Calculated properties

F-43m ErNiSb(110) on Imma MgB7(011); r²SCAN+rVV10; ideal work of separation: 2.57 J m⁻²; closest atomic contact across the interface: 2.03 angstrom; interface dipole: -1.25 eV
Pnma CoB(110) on P6/mmm YGa2(10-11); r²SCAN+rVV10; ideal work of separation: 3.20 J m⁻²; closest atomic contact across the interface: 2.18 angstrom; contact potential difference Φ(CoB) − Φ(YGa$_2$): 1.04 eV
hexagonal CdSe(10-10) with a NbP(103) overlayer; r²SCAN+rVV10 (remark: this method failed a lab check: work of separation); ideal work of separation: 0.672 J m⁻²
WSe$_2$(0001) with a BaF$_2$(111) overlayer; r²SCAN+rVV10; ideal work of separation: 0.269 J m⁻²; closest atomic contact across the interface: 3.03 angstrom; interface dipole: 1.04e-05 eV
TiO$_2$(100) [P4$_2$/mnm] with a KLuS$_2$(10-11) overlayer; r²SCAN+rVV10; ideal work of separation: 0.276 J m⁻²; closest atomic contact across the interface: 2.70 angstrom; interface dipole: -1.14 eV
Tl$_2$BeF$_4$(100) with an Au(111) overlayer; r²SCAN+rVV10 (remark: this method failed a lab check: work of separation); ideal work of separation: 0.424 J m⁻²
CaMoO$_4$(001) with a RuAl(111) overlayer; r²SCAN+rVV10 (remark: this method failed a lab check: work of separation); ideal work of separation: 1.38 J m⁻²
CuBr(110) with a TmAu(110) overlayer; r²SCAN+rVV10 (remark: this method failed a lab check: work of separation); ideal work of separation: 1.61 J m⁻²
RuTe$_2$(100) with a PbTe(100) overlayer; r²SCAN+rVV10; ideal work of separation: 0.883 J m⁻²; closest atomic contact across the interface: 2.76 angstrom; interface dipole: -0.885 eV
BaTiF$_6$(10-10) with a CaWO$_4$(001) overlayer; r²SCAN+rVV10; ideal work of separation: 0.487 J m⁻²; closest atomic contact across the interface: 2.35 angstrom; interface dipole: 0.193 eV
Ca$_2$Ge(001) with a MgS(100) overlayer; r²SCAN+rVV10; ideal work of separation: 0.771 J m⁻²; closest atomic contact across the interface: 2.75 angstrom; interface dipole: 0.247 eV
Y$_2$MoO$_6$(010) with a Bi$_2$MoO$_6$(100) overlayer; r²SCAN+rVV10; ideal work of separation: 1.78 J m⁻²; closest atomic contact across the interface: 2.17 angstrom; interface dipole: -0.230 eV
ScPtSb(100) with a Mg$_2$NF(001) overlayer; r²SCAN+rVV10; ideal work of separation: 0.957 J m⁻²; closest atomic contact across the interface: 2.08 angstrom; interface dipole: -1.69 eV
V$_2$AgS$_4$ in bilayer form; r²SCAN+rVV10 (remark: this method failed a lab check: work of separation); W$_{sep}$: 0.445 J m⁻²
CoAl$_2$O$_4$(111) with a MoP(0001) overlayer; r²SCAN+rVV10 (remark: this method failed a lab check: work of separation); ideal work of separation: 1.99 J m⁻²
CaSe(100) with a Sr$_2$Ta$_2$O$_7$(010) overlayer; r²SCAN+rVV10; ideal work of separation: 0.570 J m⁻²; closest atomic contact across the interface: 2.42 angstrom; interface dipole: -0.128 eV
P6422 TaSi2(0001) on Fm-3m Ag(111); r²SCAN+rVV10; ideal work of separation: 2.59 J m⁻²; closest atomic contact across the interface: 2.63 angstrom; contact potential difference Φ(TaSi$_2$) − Φ(Ag): -0.169 eV
AlGaN$_2$(100) [wurtzite (11-20)] with an AgInSe$_2$(101) overlayer; r²SCAN+rVV10; ideal work of separation: 1.07 J m⁻²; closest atomic contact across the interface: 2.18 angstrom; interface dipole: 0.561 eV
AlTaO$_4$(001) with a NiF$_2$(101) overlayer, coincidence cell 3; r²SCAN+rVV10; ideal work of separation: 2.40 J m⁻²; closest atomic contact across the interface: 1.87 angstrom; interface dipole: -0.334 eV
BaS(100) with a NaYS$_2$(0001) overlayer, coincidence cell 2; r²SCAN+rVV10; ideal work of separation: 0.479 J m⁻²; closest atomic contact across the interface: 2.60 angstrom; interface dipole: -1.04 eV
SiC(110) [F-43m] with a HoHg(110) overlayer; r²SCAN+rVV10 (remark: this method failed a lab check: work of separation); ideal work of separation: 2.85 J m⁻²
CaF$_2$(111) with a TiAl(001) overlayer; r²SCAN+rVV10 (remark: this method failed a lab check: work of separation); ideal work of separation: 0.914 J m⁻²
Pm-3m CoAl(110) on Fddd TiSi2(111); r²SCAN+rVV10; ideal work of separation: 3.27 J m⁻²; closest atomic contact across the interface: 2.13 angstrom; contact potential difference Φ(CoAl) − Φ(TiSi$_2$): 0.379 eV
R-3m CaCN2(11-20) on P-3m1 SrMg2Bi2(0001); r²SCAN+rVV10; ideal work of separation: 0.860 J m⁻²; closest atomic contact across the interface: 2.11 angstrom; interface dipole: -1.56 eV